compound, symmetry, case, functional, result
SrRu2Si2, I4/mmm, -, PBEsol, product of resistivity and electron mean free path in the ab plane 21.57 10⁻¹⁶ Ω m²; (ρλ)_c 27.08 10⁻¹⁶ Ω m²; ν_VRH 0.204; longitudinal sound speed in the polycrystalline material 5.333 km/s; S-wave velocity of the polycrystalline material 3.253 km/s; Debye temperature ΘD from the average sound velocity 410.2 K
rhombohedral AlGa, R-3m, on the lattice of MgGa, PBEsol, product of resistivity and electron mean free path in the ab plane 6.229 10⁻¹⁶ Ω m²
Ti2SiN, R3m, -, r²SCAN, product of resistivity and electron mean free path in the ab plane 10.07 10⁻¹⁶ Ω m²; (ρλ)_c 79.84 10⁻¹⁶ Ω m²
CoGa2, P4/mmm, -, r2SCAN+rVV10, product of resistivity and electron mean free path in the ab plane 7.659 10⁻¹⁶ Ω m²; (ρλ)_c 15.87 10⁻¹⁶ Ω m²
rhombohedral As2GaSb, R-3m, on the lattice of GaAlAs2, PBEsol, product of resistivity and electron mean free path in the ab plane 9.142 10⁻¹⁶ Ω m²; (ρλ)_c 8.242 10⁻¹⁶ Ω m²
rhombohedral IrNiSrZn, R3m, -, r²SCAN, product of resistivity and electron mean free path in the ab plane 12.85 10⁻¹⁶ Ω m²; (ρλ)_c 55.01 10⁻¹⁶ Ω m²
hexagonal InS2Ta, P-6m2, +2.4% uniaxial strain along [0001], r²SCAN, product of resistivity and electron mean free path in the ab plane 17.05 10⁻¹⁶ Ω m²; (ρλ)_c 34.06 10⁻¹⁶ Ω m²; stress along the uniaxial loading direction (positive for tension) 2.665 GPa
tetragonal CuIr, P4mm, -, PBEsol, product of resistivity and electron mean free path in the ab plane 7.352 10⁻¹⁶ Ω m²; (ρλ)_c 14.91 10⁻¹⁶ Ω m²; ν_VRH 0.315; longitudinal sound speed in the polycrystalline material 4.850 km/s; S-wave velocity of the polycrystalline material 2.523 km/s; Debye temperature ΘD from the average sound velocity 358.8 K
SrZn2PtGe, I4mm, -, PBEsol, product of resistivity and electron mean free path in the ab plane 16.62 10⁻¹⁶ Ω m²; (ρλ)_c 13.25 10⁻¹⁶ Ω m²; ν_VRH 0.334; longitudinal sound speed in the polycrystalline material 3.843 km/s; S-wave velocity of the polycrystalline material 1.921 km/s; Debye temperature ΘD from the average sound velocity 238.6 K
tetragonal CuNb, P4/mmm, -, r²SCAN, product of resistivity and electron mean free path in the ab plane 4.750 10⁻¹⁶ Ω m²; (ρλ)_c 11.48 10⁻¹⁶ Ω m²
tetragonal CuRu2, I4/mmm, -, r²SCAN, product of resistivity and electron mean free path in the ab plane 5.626 10⁻¹⁶ Ω m²; (ρλ)_c 12.15 10⁻¹⁶ Ω m²
tetragonal AlHfInZr, P4mm, on the lattice of HfTiInAl, r²SCAN, product of resistivity and electron mean free path in the ab plane 8.365 10⁻¹⁶ Ω m²
tetragonal BLaNiRh2, P4/mmm, on the lattice of ScRh2NiB, PBEsol, product of resistivity and electron mean free path in the ab plane 27.62 10⁻¹⁶ Ω m²; (ρλ)_c 49.13 10⁻¹⁶ Ω m²
tetragonal GaNi3, I4/mmm, -, PBEsol, product of resistivity and electron mean free path in the ab plane 10.05 10⁻¹⁶ Ω m²; (ρλ)_c 6.077 10⁻¹⁶ Ω m²
rhombohedral Cu2GeSr, R-3m, -, r²SCAN, product of resistivity and electron mean free path in the ab plane 13.76 10⁻¹⁶ Ω m²; (ρλ)_c 30.24 10⁻¹⁶ Ω m²
Ba2Ge3Si, P-6m2, -, PBEsol, product of resistivity and electron mean free path in the ab plane 17.02 10⁻¹⁶ Ω m²; (ρλ)_c 32.05 10⁻¹⁶ Ω m²; ν_VRH 0.347
tetragonal Ba2Li, I4/mcm, -, PBEsol, product of resistivity and electron mean free path in the ab plane 24.78 10⁻¹⁶ Ω m²; (ρλ)_c 27.22 10⁻¹⁶ Ω m²; ν_VRH 0.270; longitudinal sound speed in the polycrystalline material 2.255 km/s; S-wave velocity of the polycrystalline material 1.266 km/s; Debye temperature ΘD from the average sound velocity 116.1 K
rhombohedral Cu2SbSn, R-3m, -, PBEsol, product of resistivity and electron mean free path in the ab plane 8.418 10⁻¹⁶ Ω m²; (ρλ)_c 6.192 10⁻¹⁶ Ω m²
MgAgZn, I4mm, on the lattice of MgRhZn, r²SCAN, product of resistivity and electron mean free path in the ab plane 9.220 10⁻¹⁶ Ω m²; (ρλ)_c 13.47 10⁻¹⁶ Ω m²
tetragonal GeMo2, I4/mmm, -, r²SCAN, product of resistivity and electron mean free path in the ab plane 9.177 10⁻¹⁶ Ω m²; (ρλ)_c 9.251 10⁻¹⁶ Ω m²
tetragonal Ge2HfPd, P4/mmm, -, r²SCAN, product of resistivity and electron mean free path in the ab plane 11.27 10⁻¹⁶ Ω m²; (ρλ)_c 6.926 10⁻¹⁶ Ω m²
tetragonal Cu2VZn, P4/mmm, -, r²SCAN, product of resistivity and electron mean free path in the ab plane 5.623 10⁻¹⁶ Ω m²; (ρλ)_c 11.93 10⁻¹⁶ Ω m²
trigonal Cu2Ir, P-3m1, -, optB88-vdW, product of resistivity and electron mean free path in the ab plane 7.373 10⁻¹⁶ Ω m²; (ρλ)_c 9.229 10⁻¹⁶ Ω m²
L10 PdPt, P4/mmm, -, r²SCAN, product of resistivity and electron mean free path in the ab plane 4.257 10⁻¹⁶ Ω m²; (ρλ)_c 4.521 10⁻¹⁶ Ω m²
ZrGa, P4/mmm, on the lattice of ZrAl, BEEF-vdW, product of resistivity and electron mean free path in the ab plane 8.338 10⁻¹⁶ Ω m²; (ρλ)_c 14.68 10⁻¹⁶ Ω m²
MoZn2, R-3m, on the lattice of MoPd2, r²SCAN, product of resistivity and electron mean free path in the ab plane 8.987 10⁻¹⁶ Ω m²; (ρλ)_c 18.14 10⁻¹⁶ Ω m²
Pd2CuIn, P4/mmm, -, vdW-DF3-opt2, product of resistivity and electron mean free path in the ab plane 22.47 10⁻¹⁶ Ω m²; (ρλ)_c 12.95 10⁻¹⁶ Ω m²
rhombohedral NiSi2Y, R-3m, -, PBEsol, product of resistivity and electron mean free path in the ab plane 13.96 10⁻¹⁶ Ω m²; (ρλ)_c 16.30 10⁻¹⁶ Ω m²
YAu2AgGa2, P-3m1, -, PBEsol, product of resistivity and electron mean free path in the ab plane 10.90 10⁻¹⁶ Ω m²; (ρλ)_c 11.52 10⁻¹⁶ Ω m²; ν_VRH 0.354; longitudinal sound speed in the polycrystalline material 3.721 km/s; S-wave velocity of the polycrystalline material 1.770 km/s; Debye temperature ΘD from the average sound velocity 224.5 K
trigonal Co2Ge2Sn, P-3m1, -, PBEsol, product of resistivity and electron mean free path in the ab plane 26.45 10⁻¹⁶ Ω m²; (ρλ)_c 12.06 10⁻¹⁶ Ω m²; ν_VRH 0.358; longitudinal sound speed in the polycrystalline material 4.803 km/s; S-wave velocity of the polycrystalline material 2.257 km/s; Debye temperature ΘD from the average sound velocity 306.6 K
rhombohedral CPSc2, R-3m, on the lattice of Sc2PO, N12, product of resistivity and electron mean free path in the ab plane 9.176 10⁻¹⁶ Ω m²; (ρλ)_c 11.33 10⁻¹⁶ Ω m²
tetragonal PSi, I4mm, -, PBEsol, product of resistivity and electron mean free path in the ab plane 7.387 10⁻¹⁶ Ω m²; (ρλ)_c 52.36 10⁻¹⁶ Ω m²